DFT results

| crystal | space group | case | method | remark | result |
|---|---|---|---|---|---|
| Na2CuSbS4 | I-42m | - | PET-MAD-S 1.6 (machine-learned potential) | - | isotropic shear modulus μ (Hill approximation) 7.96 GPa; VRH-averaged elastic modulus E 22.35 GPa; elastic stiffness constant C$_{11}$ 46.56 GPa; elastic stiffness constant C$_{12}$ 35.79 GPa; elastic stiffness constant C$_{13}$ 29.86 GPa; elastic stiffness constant C$_{33}$ 64.48 GPa |
| monoclinic VTeS | P2/m, no. 10 | spin polarisation off | HSE06+D3(BJ) | - | calculated energy band gap 0.00 eV |
| cubic Rh-Cu compound RhCu$_7$ | Fm-3m, no. 225 | biaxially strained by +2% in the (001) plane, cell otherwise fixed | r2SCAN+rVV10 | - | DOS near E$_F$ (about ±0.2 eV) 0.443 states/eV per atom; energy relative to the unstrained structure 10.51 meV per atom; mean in-plane stress σ$_∥$ (positive = tensile) 6.856 GPa |
| KIBr | Cm | - | r2SCAN | - | lowest optical phonon frequency at Γ (imaginary shown as negative) 14.63 cm-1; mean high-frequency relative permittivity 4.400; zero-frequency electronic refractive index (directional average) 2.098 |
| CsScSSe | R3m | - | DD-PBE0 | - | calculated direct band gap 3.165 eV |
| orthorhombic magnesium zinc selenide (Mg$_2$Zn$_3$Se$_5$) | Imm2, no. 44 | using the Mg$_2$Zn$_3$S$_5$ cell parameters | r2SCAN | - | m$_e$* 0.18 m0 |
| trigonal calcium copper telluride (CaCu$_2$Te$_2$) | P-3m1, no. 164 | - | HSE12s | - | m$_e$* 0.38 m0 |
| triclinic C$_5$H$_{16}$N$_2$O$_{10}$P$_2$ | P-1, no. 2 | at 2 GPa | LDA | doubtful | m$_e$* 8.10 m0 |
| delta′-NbN | P6$_3$/mmc, no. 194 | under +3.38% shear between [0001] and [1-100] | r2SCAN | - | average nearest-neighbor distance 2.179 Å; d$_{min}$(N–first shell) 2.175 Å; maximum distance from N to its first-shell neighbors 2.249 Å |
| trigonal NiPbTeO$_6$ | P312, no. 149 | - | HSE06 | - | calculated direct band gap 1.994 eV |
| HfZrN2 | P-6m2 | started as P-6m2 | PBEsol | - | cell volume per atom 11.6 A^3/atom |
| rhombohedral Pb$_3$SeO$_6$ | R-3, no. 148 | - | SCAN+rVV10 | - | m$_e$* 0.50 m0 |
| rhombohedral Mo-Pt-Al compound MoPt$_2$Al$_4$ | R-3m, no. 166 | using the CrPt$_2$Al$_4$ cell parameters | r2SCAN | - | B$_0$ 185 GPa |
| monoclinic cobalt tin silicide (CoSn$_2$Si$_2$) | C2/m, no. 12 | - | r2SCAN+rVV10 | - | calculated energy band gap 0.00 eV |
| tetragonal Ru-Ni-Al compound Ru$_2$NiAl$_3$ | P4/mmm, no. 123 | - | HSE06 | - | calculated energy band gap 0.00 eV |
| tetragonal sodium lithium chromium oxide (NaLi$_2$CrO$_4$) | I-42m, no. 121 | - | MACE-MPA-0 (machine-learned potential) | - | cell volume per atom 11.8 A^3/atom |
| tetragonal lead tin zirconium oxide (Pb$_2$SnZr$_3$O$_9$) | P4/mmm, no. 123 | - | r2SCAN+rVV10 | doubtful | m$_e$* 0.28 m0 |
| tetragonal ZrSnSe$_2$S$_2$ | P-4, no. 81 | at 6 GPa | r2SCAN | - | calculated energy band gap 1.10 eV |
| monoclinic copper antimonide (CuSb) | P2$_1$/m, no. 11 | - | PBEsol | - | cell volume per atom 18.2 A^3/atom |
| Ga2AlPAs2 | Imm2 | - | PET-OMAD-S (machine-learned potential) | - | cell volume per atom 21.9 A^3/atom |
| trigonal ruthenium gold fluoride (RuAuF$_6$) | P-31c, no. 163 | - | SevenNet-0 (machine-learned potential) | without LO-TO splitting | top zone-centre optical mode 552 cm-1 |
| tetragonal UAsSb | P4/nmm, no. 129 | - | mBEEF | doubtful: it includes the strain energy of another functional's geometry | E$_f$ -0.38 eV/atom |
| CoGaGe | P4/nmm | -1.2% biaxial strain in the (001) plane | PBEsol+DMFT | - | highest long-lived on-site d-electron moment in the paramagnetic (PM) phase 0.262 Bohr magnetons; largest instantaneous d-shell magnetic moment 1.369 Bohr magnetons; quasiparticle mass enhancement 1/Z 1.447 |
| hexagonal W-Ir-Co compound W$_2$Ir$_3$Co$_3$ | P-6m2, no. 187 | biaxially strained by +1.5% in the (11-20) plane, cell otherwise fixed | PBEsol | - | average nearest-neighbor distance 2.622 Å; d$_{min}$(Ir–first shell) 2.611 Å; maximum distance from Ir to its first-shell neighbors 2.777 Å |